Calculations on interstitial H paired with Rh substituting for Cu in copper (Cu) (space group Fm-3m) (cell with 108 lattice sites, defect–defect distance 1.67 Å, 3 bridging host atoms, H 3-fold coordinated to Cu) with PBEsol on rescaled r2SCAN geometries (remark: not checked against measurements) yield a binding energy (positive if they attract) of -0.045 eV.
Calculations on a Zr dopant on a Ga site in zinc blende gallium monophosphide (net charge -1, total spin 1, approximate point group Td) with PBEsol on HSE06 geometries (remark: a mean over unlike nuclei or directions) yield a net spin on all the Ga atoms of 0.48 electrons, a net spin on all the P atoms of 0.61 electrons and a net spin on all the Zr atoms of 0.91 electrons.
Calculations on Ca-Hf co-doped wurtzite AlN with 16.7% Ca and 16.7% Hf on the cation sites ((0001) layer under equibiaxial strain of 0%, one Al32Ca8Hf8N48 special quasi-random cell, domain-wall-free polarity inversion through the h-BN-like layered structure) with HSE06 on r2SCAN+rVV10 geometries (remark: not checked against measurements) yield a switching barrier of 316.1 meV per formula unit.
Calculations on vacancy-mediated Fe diffusion in rhodium aluminide (RhAl) (space group Pm-3m) (occupying the Rh lattice site, associated with a missing Rh atom) with PBEsol on r2SCAN geometries (remark: not checked against measurements) yield a solute-vacancy binding energy (positive if they attract) of -0.08 eV.
Calculations on an O atom (neighbours Ga at 1.80 Å (which has 4 O), Zn at 1.96 Å (4 O), Zn at 1.99 Å (5 O); 3.98 Å from the defect) at an O vacancy holding one H (charge -1; as H on metal; the missing O was bonded to 2 In and 2 Zn; nearest metals In at 1.7 Å, Zn at 1.9 Å, In at 2.1 Å, Zn at 2.4 Å and Ga at 3.4 Å) in amorphous InGaZnO4 quenched at 3 K/ps with HSE06 on r2SCAN geometries (remark: such values missed their lab check; a learned potential made the glass; it may ionize in a larger cell; metals trap two of the electrons, and in HSE06 such forms are almost never as stable as charge +1) yield a quadrupole coupling C_Q of ¹⁷O of -4.81 MHz and a field-gradient asymmetry η of 0.87.
With GGA-PBEsol, we obtain for the complex formed by substitutional B and interstitial O in diamond-cubic germanium (space group Fd-3m) (at the measured lattice, charge -1, C1 but nearly Cs symmetry, local vibrational mode: the 3rd highest of 5, mainly a stretch of Ge-B) a harmonic wavenumber (64-site cell, one k-point) of 544 cm-1.
With r²SCAN, we obtain for an In atom (bonded to 5 O at 2.09 to 2.21 Å) in amorphous In-Ga-Zn-O (In:Ga:Zn = 3:2:1) (defect-free quenched configuration #8) (remark: such values missed their lab check, which had only other elements; a learned potential made the glass) a quadrupole coupling C_Q of ¹¹⁵In of -130 MHz and a field-gradient asymmetry η of 0.63.
With HISS, we obtain for interstitial H near the interface of nitrided SiO2 on Si0.75Ge0.25(110) strained to Si (on the a-SiO2 side, 0.5 Å from interface 1, bonds: 1 N at charge +1, 1 Si at charge -1) (remark: one site in one model; one charge is only metastable; the same calculation in HSE06 missed its lab check) a transition level above valence band of Si0.75Ge0.25 (+1/-1) of 1.25 eV.
With r2SCAN with half a core hole, we obtain for an O atom (neighbours Zn at 1.89 Å (which has 3 O), Zn at 1.99 Å (4 O), In at 2.16 Å (4 O), In at 2.28 Å (6 O); 2.69 Å from the defect) at an O vacancy (charge 0; the missing O was bonded to 2 In and 2 Zn; nearest metals Zn at 1.6 Å, In at 1.9 Å, In at 2.2 Å, Zn at 2.4 Å and In at 3.5 Å) in amorphous In-Ga-Zn-O (In:Ga:Zn = 2:1:1) (1 eV line broadening, absolute energy scale set by the measured peak of ZnO) (remark: not checked against measurements; a learned potential made the glass) a peak cross-section of the O K-edge absorption (1st of 3 peaks) of 1.03 Mb, a peak cross-section of the O K-edge absorption (2nd of 3 peaks) of 1.03 Mb and a peak cross-section of the O K-edge absorption (3rd of 3 peaks) of 0.37 Mb.
With GGA-PBEsol, we obtain for the band of the Si-N stretch of NH2 bonded to Hf and Si (mixed with the motion of the slab's own bonds; 5 modes per cell) at the reacting site before the step N-HfCl3* + N2H4 → N-HfCl2(NHNH2)* + HCl (earlier: HfCl4 binds at N-H and loses Cl as HCl) on β-Si3N4(0001) surface terminated with 6.0 NH2 and 6.0 NH per nm² (cell area 1.5 nm²) a mean length of the stretching bonds of 1.764 Å.
Calculations on As on In's site in zinc-blende InP (space group F-43m) (charge +1, spin 1/2, about Td symmetry, nucleus: In with 4 P at 2.55 to 2.56 Å, 4.93 Å from the atom with the most spin, mean of 6 alike) with PBEsol on HSE06 geometries (remark: the isotropic part lacks core polarization) yield an isotropic ¹¹⁵In hyperfine coupling a of 5.67 MHz and an axial ¹¹⁵In hyperfine coupling b (A∥ = a + 2b) of 0.14 MHz.
Calculations on a C dangling bond (backed by three C, a C on a Si site of the top layer) with added CH3 near the interface of SiO2 on the polar faces of 4H-SiC (model 4) (1.1 Å into the 4H-SiC from its (0001) silicon-face interface with SiO2 (interface 1)) with HSE (remark: one site in one model; shallow levels aren't counted; a lower structure may be missing; its depth differs with its charge) yield a stable charge across the gap of 4H-SiC of 0.00 e.
With rev-vdW-DF2, we obtain for MoOCl3* → MoCl3* + O* on Mo(110) precovered with 14.3 Zn/nm² (surface cell area 1.12 nm²) a Mo-O distance in the transition state (breaking bond) of 3.11 Å, a magnitude of the transition state's imaginary frequency (rigid slab) of 19 cm-1, a net Bader charge on the adsorbate in the transition state of -1.44 e and a zero-point correction to the forward barrier of -0.03 eV.
Calculations on the reaction Ru(cymene)(chd)* → Ru(cyclo[CH2CHCHCHCHCH])(cymene)* + H* on Ru(10-15) precovered with 5.9 NH per nm² (1.69 nm² cell, chd: 1,3-cyclohexadiene, cymene: p-cymene) with harmonic transition-state theory on RPBE//rev-vdW-DF2 (remark: the layer rearranges into a higher form than its reference, and a lower one may exist; an adsorbate's ring lies on the surface, and has nearly left its metal; an adsorbed state may be short-lived; the search may have missed a lower arrangement of the layer; may be too fast, as any rise to the separated fragments isn't counted; the reactant is unbound in this method, so this means little) yield a log10 of the forward rate constant in s⁻¹ (200 °C) of 10.4, a log10 of the forward rate constant in s⁻¹ (300 °C) of 10.9 and a log10 of the forward rate constant in s⁻¹ (400 °C) of 11.3.
With r2SCAN+rVV10, we obtain for a Bi dopant on a Se site in monoclinic diarsenic triselenide (4e position, CN = 2 (As), average neighbour distance 2.45 Å) a distance from the Bi atom to its nearest neighbour, Se (charge +3) of 2.81 Å, a displacement of the Bi atom from the lattice site (charge +3) of 0.94 Å, a distance from the Bi atom to its nearest neighbour, As (charge +2) of 2.83 Å, a displacement of the Bi atom from the lattice site (charge +2) of 0.71 Å, a distance from the Bi atom to its nearest neighbour, As (charge +1) of 2.83 Å and a displacement of the Bi atom from the lattice site (charge +1) of 0.66 Å.
With HSE06 on r2SCAN geometries, we obtain for an O atom (bonded to 3 Ga at 1.81 to 1.95 Å) in non-crystalline Ga2O3 (defect-free quenched configuration #6) (remark: such values missed their lab check; a learned potential made the glass) a quadrupole coupling C_Q of ¹⁷O of 4.41 MHz.
With r²SCAN, we obtain for Si dangling bond with two Si and one O back bonds near the Si(001)/HfO2 interface (0.6 Å into the Si from interface 2, the lower (001) face of Si against HfO2, total charge 0, reaction: Si-H → bare Si + H on a nearby anion) (remark: one path at one site in one model; an end point may not be fully relaxed; the same calculation in HSE06 missed its lab check) a forward barrier of 1.56 eV, a reverse barrier of 0.17 eV and a reaction energy (final less initial state) of 1.40 eV.
Calculations on the reaction AlH3(N(CH3)3)* → AlH2(N(CH3)3)* + H* on Al/Ir-terminated IrAl(110) precovered with 15.6 Ir per nm² (surface cell area 1.02 nm²) with r2SCAN+rVV10//rev-vdW-DF2 (remark: the same calculation in rev-vdW-DF2 missed its lab check on clean surfaces' barriers; a bond is so stretched that an adsorbate may be little more than its pieces; an adsorbed state may be short-lived; it may split as it lands) yield an activation barrier from the adsorbed reactant of 0.21 eV.
Calculations on breakdown of Pt(C2H4)F5 already adsorbed on platinum (111) into PtF5* and C2H4* with r2SCAN+rVV10//rev-vdW-DF2 (remark: the same calculation in rev-vdW-DF2 missed its lab check; may include the slab's own magnetism) yield an activation barrier from the adsorbed reactant of 1.30 eV.
With optB88-vdW//rev-vdW-DF2, we obtain for Ta(HI)NI3* on the N-terminated ε-TaN(10-11) surface (remark: the same calculation in rev-vdW-DF2 missed its lab check; some starts fell apart, so it may be short-lived) a formation energy (against Ta(s), HI(g), NH3(g) and H2(g)) of -8.13 eV.
Calculations on an Ir atom dissolved interstitially in amorphous MgAl2O4 (total charge +1, sample mean over the set of cells) with r2SCAN+rVV10 on r2SCAN geometries (remark: not checked against measurements; a learned potential made the glass; a lower path may be missing) yield a barrier to migrate 10 Å from its lowest site of 2.77 eV.
With PBEsol on HSE06 geometries, we obtain for the complex formed by an Al dopant on a Hf site and a Ta dopant on a Hf site in m-hafnium(IV) oxide (charge +1, spin 1/2, about C1 symmetry, nucleus: Al with 6 O at 1.84 to 2.10 Å, part of the defect, 2.08 Å from the atom with the most spin) (remark: a lower, rearranged state exists) a net spin on the atom (in its Voronoi cell) of -0.006 electrons.
Calculations on two-step thermal ALD cycle (Ni(EtCp)2 / SiH3CH3) depositing NiSi2 on Si-terminated NiSi2(111) (doses: 10 Pa for 2 s then 100 Pa for 10 s, with 5 s purges) with a mean-field microkinetic model on optB88-vdW//rev-vdW-DF2 (worse than guessing on published processes) (remark: this model missed its lab check; growth from the precursor alone may be false; the model has no sink for the precursor's carbon, so any that stays limits growth; saturation is unsure, as dense layers rebuild the surface; no growth of NiSi2, with solid C favoured; that may be false, as this functional puts deposition too far uphill; not yet steady; a gap in growth may be false, as a full layer can jam in the model) yield a net Ni growth per cycle (200 °C) of 0.00 atoms/nm² and a net Si growth per cycle (200 °C) of 0.00 atoms/nm².
Calculations on the splitting of surface-bound SiH3N(CH3)2 into adsorbed SiH2N(CH3)2 and one hydrogen adatom on the silicon-terminated (112) face of tetragonal MoSi2 precovered with 8.1 chlorine atoms per square nanometer (surface cell area 1.24 nm²) with optB88-vdW//rev-vdW-DF2 (remark: the same calculation in rev-vdW-DF2 missed its lab check on clean surfaces' barriers; the surface itself rearranges; the layer has a lower arrangement that the search missed; the saddle has no imaginary mode on a rigid slab; may include a further rebuilding of the surface) yield an activation barrier from the adsorbed reactant of 1.45 eV.